Within r2SCAN+rVV10, C₆H₁₆Cl₂CuN₈O₂S₂ (No. 14) is found to have a field gradient Vzz (Cu) of -11.5 ×10²¹ V/m², a field gradient's asymmetry (Cu) of 0.18, a quadrupole coupling size (Cu) of 60.9 MHz, a highest NQR line (Cu) of 30.6 MHz, a field gradient Vzz (O) of -12.8 ×10²¹ V/m² and a field gradient's asymmetry (O) of 0.83.
NbTeSe4 (C2/c) was studied in r2SCAN+rVV10, where its mean Bader charge (Nb) equals 1.62 e, its mean Bader charge (Te) equals 0.09 e and its mean Bader charge (Se) equals -0.43 e.
C₁₆H₁₈Br₂N₂Zn (No. 11) was studied in r2SCAN+rVV10, where its mean electron effective mass equals 5.30 m_e.
Within DFT (r2SCAN), NdCoSi₂ (No. 63) is found to have a resistivity times mean free path along worst axis of 36.8 ×10⁻¹⁶ Ω m².
Within DFT (r2SCAN), La₃Pd₄Ag₂ (No. 12) is found to have a volume of 22.7 Å³/atom.
Ac₂Ti₂O₅S₂ (No. 139) was studied in DFT (r2SCAN), where its nearest neighbours (Ti–O) equals 1.79 Å, its nearest neighbours (Ac–O) equals 2.63 Å and its nearest neighbours (Ac–S) equals 2.95 Å.
C6H4BrHgNO2 (C2/c) was studied in hybrid DFT (HSE06), where its calculated least direct gap equals 4.08 eV, its calculated band gap with spin-orbit coupling equals 4.03 eV and its calculated least direct gap with spin-orbit coupling equals 4.03 eV.
AgZn₂F₆ (No. 136) was studied in DFT (r2SCAN), where its mean spins with what they induce (Ag) equals 1 μB.
Within r2SCAN+rVV10, Ti₃TeSe₆ (No. 164) is found to have an electrons per atom (filled shells, Se 4p) of 4.4 and a band centre from the Fermi level (filled shells, Se 4p) of -3.00 eV.
Within DFT (r2SCAN), RbNaSnO₃ (No. 15) is found to have a volume of 16.3 Å³/atom.
Within DFT (r2SCAN), YPtIn (No. 189) is found to have an interband ε2 (3 eV) of 11 and an interband ε2 (5 eV) of 7.9.
CaCoIr₂Ga₄ (No. 166) was studied in DFT (r2SCAN), where its bulk modulus equals 103 GPa.
Within DFT (r2SCAN), La₄Sn₂N (No. 139) is found to have a states at the Fermi level per eV per atom of its element (La 5d) of 0.95, a states at the Fermi level per eV per atom of its element (La 4f) of 0.10, a states at the Fermi level per eV per atom of its element (Sn 5s) of 0.006, a states at the Fermi level per eV per atom of its element (Sn 5p) of 0.13 and a states at the Fermi level per eV per atom of its element (N 2p) of 0.049.
Within DFT (r2SCAN), BaNiRhAs2 (I-4m2) is found to have a states at the Fermi level of 0.81 per eV per atom.
Within r2SCAN+U, Y2FeAlO6 (P21/c) is found to have an elastic constant (C44) of 141 GPa, an elastic constant (C55) of 113 GPa, an elastic constant (C66) of 95.6 GPa, an elastic constant (C15) of -2.2 GPa, an elastic constant (C25) of -8.3 GPa and an elastic constant (C35) of 10.8 GPa.
Within DFT (r2SCAN), GdCu₄Tl (No. 216) is found to have a net magnetic moment of 0.00 μB/atom.
Within DFT (r2SCAN), Cu₅Au₆In (No. 10) is found to have a volume of 15.3 Å³/atom.
Ba₃Ti₂MoO₉ (No. 12) was studied in r2SCAN+U, where its elastic constant (C44) equals 103 GPa, its elastic constant (C55) equals 106 GPa, its elastic constant (C66) equals 101 GPa, its elastic constant (C15) equals 5.7 GPa, its elastic constant (C25) equals -9.2 GPa and its elastic constant (C35) equals 6.9 GPa.
Within DFT (r2SCAN), Bi2MgPtO6 (P21/c) is found to have an electron mass (at 9° from c) of 0.70 m_e, an electron mass (along b) of 0.82 m_e and an electron mass (at 9° from the normal to the bc plane) of 0.91 m_e.
NaMn2InCl6 (C2/c) was studied in r2SCAN+U+rVV10, where its net magnetic moment equals 0.00 μB/atom.
Cs₂KUBr₆ (No. 225) was studied in r2SCAN+U, where its mean Bader basin volume (Cs) equals 47.1 Å³, its mean Bader basin volume (K) equals 20.0 Å³, its mean Bader basin volume (U) equals 22.2 Å³ and its mean Bader basin volume (Br) equals 47.5 Å³.
Within DFT (r2SCAN), La2Pd8B (Amm2) is found to have a bulk modulus of 131 GPa.
Zr₆Ru₇Al₁₆ (No. 225) was studied in DFT (r2SCAN), where its volume equals 16.0 Å³/atom.
ordered K₁.₅Na₀.₅CuH₃ (No. 164) was studied in hybrid DFT (HSE06), where its calculated band gap equals 2.62 eV.